First-principles data

| Formula | Symmetry | System | Theory | Remark | E_surf [J/m^2] |
|---|---|---|---|---|---|
| TaScN2 | P63/mmc | (20-21) face | r²SCAN | - | 2.51 |
| HfSb | Cmcm | (010) surface | r²SCAN | - | 0.90 |
| Mg3HgO4 | Pmn21 | (110) surface | r²SCAN | - | 1.18 |
| Cu4TiTe4 | P-43m | (100) surface | r²SCAN | - | 0.33 |
| InPd2As | P21/c | (2 1 0) face | r²SCAN | - | 0.92 |
| MgSiSbP | I212121 | (013) surface | r²SCAN | may be polar | 0.61 |
| ThCr2Si2-type Pd2SrSb2 | I4/mmm | (1 1 6) face | r²SCAN | - | 0.63 |
| CdLi2I4 | Pnma | (2 1 1) face | r2SCAN+rVV10 | perhaps lowered by a distortion | 0.25 |
| In2AlP3 | I-4m2 | (112) surface | r²SCAN | - | 1.06 |
| Sc2Se3 | Pnma | (1 2 1) face | r2SCAN+rVV10 | - | 0.69 |
| Cd4HgTe5 | R3m | (11-26) face | r²SCAN | perhaps lowered by a distortion | 0.36 |
| clinopyroxene MnCaGe2O6 | - | (1 1 0) face | r2SCAN+U | - | 0.76 |
| PtCaP | Pmc21 | (1 0 0) face | r2SCAN+rVV10 | - | 1.45 |
| InCu4Lu | P63mc | (0001) face | r²SCAN | - | 1.52 |
| A15 AuZr3 | Pm-3n | (2 2 1) face | r2SCAN+rVV10 | - | 2.14 |
| Mn3Rh13 | Amm2 | (011) surface | r²SCAN | - | 2.29 |
| Fe8Mn | R-3 | (21-31) face | r²SCAN | - | 2.34 |
| Cd5Te4S | P3m1 | (21-30) face | r2SCAN+rVV10 | - | 0.34 |
| russellite WBi2O6 | - | (1 1 1) face | r²SCAN | - | 0.67 |
| Ag2CaGe2 | I4/mmm | (1 0 3) face | PBEsol | - | 0.89 |
| ZnLaCsTe3 | Cmcm | (0 1 0) face | r²SCAN | - | 0.19 |
| TaNaO3 | R-3c | (11-26) face | r²SCAN | - | 1.26 |
| vysotskite (PdS) | P42/m | (1 2 1) face | r²SCAN | - | 0.88 |
| AlCdSbTe | R3m | (11-20) face | r2SCAN+rVV10 | - | 0.53 |